First-principles data

We ran binary-encounter-Bethe (BEB) theory on G0W0 levels//ωB97X-D3(BJ) on gaseous Ti(NMe2)(OH)3 (name: (dimethylamido)trihydroxotitanium) (remark: not checked against measurements) and found that its maximum total electron-impact ionization cross section is 18.7 Å² and its electron energy at which the ionization cross section peaks is 82 eV.

We ran PBEsol ΔSCF on r2SCAN+rVV10 geometries on a C atom (bonded to H and 2 C, and to Ru of the surface; one of 2 alike) of intact adsorbed pyridine on uncovered (0001) face of ruthenium (surface concentration Γ = 0.99 nm⁻²) (remark: not checked against measurements) and found that its core-level C 1s binding-energy shift (relative to C bonded to H and 2 C in gaseous pyridine, the lower in binding energy of 2 such, after adding the adsorbate-free surface's work function) is -1.31 eV.

We ran DFT-r2SCAN on an O atom (bonded to 3 In and 1 Ga; 2.68 Å from the defect) at interstitial H (charge -1; as H on metal; nearest metals In at 1.8 Å, In at 1.8 Å, Ga at 3.0 Å, Ga at 3.1 Å and In at 3.3 Å) in amorphous In-Ga-O with In:Ga = 2:1 (remark: such values missed their lab check; a learned potential made the glass; usually not the lowest form at this charge) and found that its ¹⁷O quadrupole coupling constant (C_Q) is -2.40 MHz and its quadrupolar asymmetry is 0.45.

When a freestanding (010)-oriented HfO2 thin film 4 cation layers thick, cut from the ferroelectric orthorhombic Pca2_1 phase (polar axis ∥ c, surface O-to-F exchange (2 F per O) at a coverage of 2 exchanged O per 26 Å² on each face) is calculated with PBEsol on r2SCAN+rVV10 geometries (remark: not checked against measurements; the bare film is only metastable; it may have no barrier to the lower form; only metastable), the oxygen-to-fluorine substitution energy of the bare film per O replaced by 2 F (reactant HF, byproduct H2O, negative if favorable) is -2.284 eV.

When the reaction O-H* + In(NMe2)3 → O-In(NMe2)2* + HNMe2 (first ligand exchange) on amorphous InGaZnO4 with 6.9 OH per nm² (1.16 nm² cell) is calculated with r2SCAN+rVV10 (remark: this method missed its lab check on barriers; a barrierless path may exist; a higher saddle may lie on the way; a lower path may exist; one patch of a glass that a learned potential made), the energy barrier relative to the adsorbed reactants is 0.74 eV, the transition-state energy relative to the separated reactants is -2.74 eV and the reverse barrier from the adsorbed products is 0.16 eV.

We ran r2SCAN+rVV10 on rescaled rev-vdW-DF2 geometries on the surface-bound N atom on a slab of RuAl(110) with Al and Ru in the top layer (1.3 N/nm², most stable site) (remark: the same calculation in rev-vdW-DF2 missed its lab check on pure metals; the slab may have a lower magnetic state) and found that its adsorption energy for NH3(g) + * → N* + 3/2 H2(g) (negative if exothermic) is -0.01 eV.

When the reaction O-BCl2* + H2O → O-BCl(OH)* + HCl (co-reactant's ligand exchange; following O-H* + BCl3 → O-BCl2* + HCl; the grafted B is bonded to one O of the surface) on hydroxylated α-Al2O3(0001), with 15.3 bridging OH per nm² (1.37 nm² cell) is calculated with HSE06-D3(BJ)//r2SCAN+rVV10, the calculated band gap of the thin slab before the reaction step (surface states included) is 5.98 eV, the ε_HOMO of the starting slab relative to the vacuum level is -6.97 eV, the slab LUMO energy relative to vacuum before the reaction step is -0.99 eV, the calculated HOMO–LUMO gap of the thin slab after reaction (including surface states, any gaseous by-product removed) is 6.04 eV, the E_HOMO − E_vac of the slab after the reaction step with any gaseous product removed is -7.12 eV and the E_LUMO − E_vac of the slab after reaction, with any gaseous byproduct removed is -1.08 eV.

We ran r2SCAN+rVV10 on the (101) surface of monoclinic (P21/c) Hf0.5Zr0.5O2 (with water at a chemical potential of -1.0 eV from a free molecule's energy at 0 K, lowest termination found) (remark: this method missed its lab check) and found that its surface energy is 1.24 J/m².

We ran r2SCAN+rVV10 on the etch step NF3(g) → F (on 1 Ga) + NF2 (on 1 Sb) (NF3 breaking its N-F bond) on bare (110)-oriented GaSb substrate (cell area 1.58 nm²) (remark: charges from the smooth valence density) and found that its Bader effective charge of the reacting Ga atom at the reaction's saddle point is 0.45 e, its Bader effective charge of the reacting N atom at the reaction's saddle point is 0.84 e and its Bader effective charge of the reacting F atom at the reaction's saddle point is -0.41 e.

When gaseous WS (name: tungsten monosulfide) is calculated with binary-encounter-Bethe (BEB) theory on G0W0 levels//ωB97X-D3(BJ) (remark: not checked against measurements; a ground state's spin is unsure), the total electron ionization cross section at 50 eV is 11.1 Å², the total electron ionization cross section at 70 eV is 10.9 Å², the total electron ionization cross section at 100 eV is 10.1 Å², the total electron ionization cross section at 200 eV is 7.49 Å², the total electron ionization cross section at 500 eV is 4.20 Å² and the total electron ionization cross section at 1000 eV is 2.50 Å².

We ran PBEsol + Landauer transport on the Σ9 (221) symmetric tilt grain boundary about the [1-10] axis in CsCl-type NiAl with Mn in place of Al (areal solute density 4.06 atoms/nm²) (remark: the same calculation in r2SCAN missed its lab check on pure metals' clean boundaries; a lower structure may exist; the functionals differ widely on the added resistance; what a magnetic solute adds depends strongly on the functional; may not be converged) and found that its increase in resistance-area product over the clean boundary is 0.14 fΩ m², its area-specific resistance is 1.20 fΩ m², its average electron reflection coefficient is 56.2 % and its Landauer conductance divided by cross-sectional area is 0.4667 ×10¹⁵ S/m².

We ran LAK on r2SCAN geometries on an O atom (bonded to 3 In; 2.08 Å from the defect) at an O vacancy holding two H (charge +2; as one H on metal and a hydroxyl; the missing O was bonded to 1 In and 2 Ga; nearest metals Ga at 1.9 Å, Ga at 2.2 Å, In at 2.8 Å, In at 3.4 Å and In at 3.5 Å) in amorphous oxide with a metal composition of In:Ga:Zn = 3:1:1 (remark: such values missed their lab check; a learned potential made the glass) and found that its ¹⁷O quadrupole coupling constant (C_Q) is 3.02 MHz.

We ran DFT-HSE06 on an interstitial Mn atom in zinc-blende ZnS and found that its minimum Mn–S interatomic distance in charge state +2 is 2.34 Å and its minimum Mn–S interatomic distance in charge state +1 is 2.29 Å.

We ran binary-encounter-Bethe (BEB) theory on G0W0 levels//ωB97X-D3(BJ) on gaseous Rh(OMe) (name: methoxorhodium) (remark: not checked against measurements) and found that its total electron ionization cross section at 50 eV is 12.5 Å², its total electron ionization cross section at 70 eV is 13.1 Å², its total electron ionization cross section at 100 eV is 12.8 Å², its total electron ionization cross section at 200 eV is 10.5 Å², its total electron ionization cross section at 500 eV is 6.30 Å² and its total electron ionization cross section at 1000 eV is 3.86 Å².

We ran HSE06 on r2SCAN geometries on an O atom (bonded to 4 In; 2.78 Å from the defect) at an O vacancy holding one H (charge +1; as H on metal; the missing O was bonded to 4 In; nearest metals In at 2.3 Å, In at 2.4 Å, In at 2.5 Å, In at 2.6 Å and In at 3.5 Å) in In2O3 (amorphous) (remark: such values missed their lab check; a learned potential made the glass) and found that its ¹⁷O quadrupole coupling constant (C_Q) is 2.95 MHz.

When a near-interface O dangling bond back-bonded to two Hf for amorphous HfO2 on monolayer MoS2 (1.2 Å into the amorphous HfO2 from interface 1, total charge 0, reaction: O-H + H′2 → O-H′ + HH′) is calculated with HISS (remark: one path at one site in one model; not checked against measurements), the E_rel of the initial state (ref. charge-neutral passivated site alone and free H2) is 0.13 eV, the energy of the transition state with respect to a lone neutral passivated site and a free H2 molecule is 1.55 eV and the final-state energy E_FS measured from the neutral passivated site and gas-phase H2 at infinite separation is 0.13 eV.

We ran r2SCAN + harmonic transition-state theory on Si dangling bond with mixed Ge/O/Si backbonding near the interface of a HfO2/SiO2 stack on Si0.75Ge0.25(001) pseudomorphic to Si (0.6 Å into the Si0.75Ge0.25 from interface 1, the upper (001) face of Si0.75Ge0.25 against SiO2, total charge 0, reaction: Si-H + H2S → Si-SH + H2) (remark: one path at one site in one model; an end point may not be fully relaxed; the reactants have a lower arrangement; only H's modes are counted; no tunnelling; not checked against measurements) and found that its hydrogen/deuterium rate ratio of the forward reaction at 125 °C is 2.3 and its hydrogen/deuterium rate ratio of the forward reaction at 400 °C is 1.9.

We ran r2SCAN on r2SCAN+rVV10 geometries on the reaction Hf-O + NH3 → Hf-NH2 + H-O of one molecule with one Hf-O bond in amorphous HfAl2O5 (at one 2 Å bond picked as typical, with the attacked Hf bonded to 7 O, and the leaving O to 1 Al and 2 Hf at angles of 103° and 121° to the bond) (remark: the same calculation in r2SCAN+rVV10 missed its lab check on reaction energies; a learned potential made the glass; other bonds change too; the search is unsure in glasses with a metal; the attacked bond doesn't fully break) and found that its product-state energy with the free molecule plus empty glass as the zero of energy (negative = more stable) is 1.90 eV.

When a surface Si atom (bonded to 3 N, and to Cl of the adsorbate; 0.3 Å below the adsorbate-free surface's top heavy atom; Si-N 1.61 to 1.75 Å, Si-adsorbate Cl 2.24 Å; one of 2 alike) beside intact adsorbed TaCl5 on clean (0001) surface of β-Si3N4 (surface concentration Γ = 0.67 nm⁻²) is calculated with r2SCAN ΔSCF on r2SCAN+rVV10 geometries (remark: its lab check passed, but had no case like this; the surface is metastable, as it has a lower form; partly dissociated, with a bond stretched by over 18%), the BE(Si 2p3/2) relative to E_vac of the surface prior to adsorption (single-line experimental calibration) is 106.99 eV, the E_B(Si 2p3/2) − E_B(substrate Si 2p3/2) is 0.19 eV, the initial-state term of ΔE_B(Si 2p3/2) relative to the substrate line is 0.25 eV and the Si 2p3/2 final-state shift vs. the substrate line is -0.06 eV.

When an extra Y atom in amorphous SiOₓ with x = 1.5 (charge +3, Fermi level at mid-gap, mean over cells' lowest sites) is calculated with DD-PBE0 on r2SCAN geometries (remark: not checked against measurements; the glass is a bond-switching model; the glass settled further in some cells), the insertion energy relative to an isolated Y atom is -1.59 eV.

We ran DFT-HSE06 on an O vacancy near the interface of Al2O3 on In-terminated InP(001) (5.8 Å into the amorphous Al2O3 from interface 1, the upper cation-terminated (001) face of InP against Al2O3, at a site bonded to 3 Al, Fermi level at the VBM of InP, against O2 molecules) (remark: one site in one model; a nearby site is lower; a lower state of another sort isn't counted; not converged with the cell's size; a lower structure may be missing; not checked against measurements) and found that its E_form(q = +2) is 2.11 eV.

We ran DFT-r2SCAN on an In atom (bonded to 5 O; 3.04 Å from the defect) at interstitial H (charge +1; as a hydroxyl; nearest metals Zn at 2.6 Å, In at 2.7 Å, In at 3.0 Å, In at 3.0 Å and In at 3.0 Å) in amorphous oxide with a metal composition of In:Ga:Zn = 2:1:1 (remark: not checked against measurements; a learned potential made the glass; includes a lasting rearrangement of the glass; without the cell's charged background, about 0.2 eV higher per unit of positive charge; with the core hole its sign may differ) and found that its initial-state ΔBE(In 1s) vs. the In mean in the defect-free film is -0.22 eV and its initial-state In 1s core-level binding energy shift relative to the same atom in the defect-free structure is -0.11 eV.

When IrCp(CO)2 adsorbed on Ir(111) precovered with 5.6 CO per nm² (supercell area of 1.61 nm²) is calculated with rev-vdW-DF2 (remark: an adsorbate's ring lies on the surface, and has nearly left its metal), the d_min(Ir_ads-Ir_surf) is 2.60 Å, the shortest C–Ir bond length between adsorbate and surface is 1.99 Å, the longest C-C bond length in the adsorbate is 1.52 Å, the max. Ir-C bond length (adsorbate) is 2.15 Å and the max. C-O bond length (adsorbate) is 1.18 Å.

We ran ωB97M-V/SMD//B3LYP-D4 on the reaction of GeH3-OH with OH⁻ in water that cleaves its Ge-O bond (explicit solvation by 3 further H2O, 1 mol dm⁻³ etchant, by an associative mechanism) (remark: this method missed its lab check) and found that its gas-phase electronic contribution to ΔG‡ at 25 °C is -50.1 kJ mol⁻¹, its solvation contribution to the Gibbs free energy of activation (implicit solvent, 25 °C) is 38.5 kJ mol⁻¹, its ZPE contribution to ΔG‡ at 25 °C is 3.4 kJ mol⁻¹, its thermal enthalpy contribution to the Gibbs free energy of activation at 25 °C is -2.2 kJ mol⁻¹ and its entropic component of the activation free energy (−TΔS, 25 °C) is 49.6 kJ mol⁻¹.

We ran DFT-r2SCAN on Si3Ge (P-4m2) with Te on 0.521% of the Si sites (1.9×10²⁰ cm⁻³) (ordered alloy, periodic array of neutral dopants, site beside 2 Si and 2 Ge, at the undoped r2SCAN lattice, site symmetry mm2, no spin-orbit coupling) (remark: not checked against measurements; another form is close in energy, and other methods may prefer it) and found that its E_c(0.33 of Γ→Z) − E_CBM in the undoped host is 0.189 eV and its Δ energy of the conduction valley 0.33 of the way from Γ to Z above the CBM, doped vs. undoped is -0.057 eV.

When one Ar atom captured by the C monovacancy in titanium carbide (TiC) in Fm-3m is calculated with PBEsol on rescaled r2SCAN geometries (remark: not checked against measurements; the lowest interstitial has a host atom off its site, which may take a high barrier to reach), the log10 of the vacancy concentration per host atom required to trap 50% of the Ar at 100 °C is -47.2, the log10 of the vacancy concentration per host atom required to trap 50% of the Ar at 400 °C is -25.6 and the log10 of the vacancy concentration per host atom required to trap 50% of the Ar at 800 °C is -15.6.

When the cleavage of the Ge–O bond by aqueous HF2⁻ in the Ge(OH)-OGeOH cluster model of GeO (explicit solvation by 3 further H2O, 1 mol dm⁻³ etchant, by an associative mechanism) is calculated with ωB97M-V/C-PCM//B3LYP-D4 (remark: this method missed its lab check), the Gibbs free energy of activation ΔG‡ at 25 °C for the greatest climb from the reactants or any previously reached minimum (whether or not on the path) is 60.2 kJ mol⁻¹ and the common logarithm of the transition-state theory (TST) rate per bond per second in 1 molar etchant at 25 °C is 2.2.

We ran DFT-r2SCAN on interstitial nickel at an undissociated basal-plane screw dislocation in gallium nitride (GaN) in P6_3mc (Burgers vector 1/3⟨11-20⟩, line along ⟨11-20⟩, core structure: shuffle set, in the middle of a six-membered ring, one defect per 12.7 Å of line) (remark: this method missed its lab check in Si) and found that its defect–dislocation binding energy at E_F = E_V + 0.16 eV, positive for attraction is 2.06 eV and its defect–dislocation binding energy at E_F = E_V + 2.15 eV, positive for attraction is 2.48 eV.

We ran harmonic transition-state theory on r2SCAN+rVV10//rev-vdW-DF2 on the reaction Rh(EtCp)(CO)2* → Rh(CO)2* + (EtCp)* on Rh(111) precovered with 10.2 H per nm² (supercell area of 1.57 nm²) (remark: the same calculation in rev-vdW-DF2 missed its lab check on clean surfaces' barriers; DFT didn't follow the whole path; the slab's lower magnetic state isn't used; may be too fast, as any rise to the separated fragments isn't counted) and found that its lg(k_fwd/s⁻¹) at 200 °C is 5.5, its lg(k_fwd/s⁻¹) at 300 °C is 6.9, its lg(k_fwd/s⁻¹) at 400 °C is 7.9 and its log10 of the reactive sticking coefficient at 300 °C, neglecting site blocking by the layer is 0.0.

When a C atom (in C4H10AlO; bonded to 3 H and Al) of reacted AlMe2(OiPr) (split into C4H10AlO (on Ga and O) and CH3 (on Ga)) on clean (010) surface of β-Ga2O3 (surface concentration Γ = 0.73 nm⁻²) is calculated with HSE06 ΔSCF on r2SCAN+rVV10 geometries (remark: its lab check passed, but had no case like this; the surface is metastable, as it has a lower form; other products may be lower), the BE(C 1s) relative to E_vac of the surface prior to adsorption (single-line experimental calibration) is 288.71 eV.

When H interstitial in an amorphous In-Hf mixed oxide (In:Hf = 5:1 by moles of metal) (155-atom model no. 1) is calculated with HISS + transition-state theory with r2SCAN prefactors (remark: a learned potential made the glass; the activation energy is too high, to judge by measurements on In-Ga-Zn oxides), the log10 of the defect diffusion coefficient in cm²/s for charge state +1 at 100 °C is -20.0, the log10 of the defect diffusion coefficient in cm²/s for charge state +1 at 200 °C is -16.0, the log10 of the defect diffusion coefficient in cm²/s for charge state +1 at 300 °C is -13.4 and the log10 of the defect diffusion coefficient in cm²/s for charge state +1 at 400 °C is -11.5.

We ran DFT-r2SCAN on an O atom (bonded to 3 Ga; 3.66 Å from the defect) at an O vacancy (charge +2; the missing O was bonded to 1 In and 2 Ga; nearest metals Ga at 2.1 Å, In at 2.3 Å, Ga at 3.1 Å, Ga at 3.5 Å and In at 3.6 Å) in amorphous In-Ga-O with In:Ga = 1:5 (remark: such values missed their lab check; a learned potential made the glass) and found that its ¹⁷O quadrupole coupling constant (C_Q) is -5.15 MHz and its quadrupolar asymmetry is 0.71.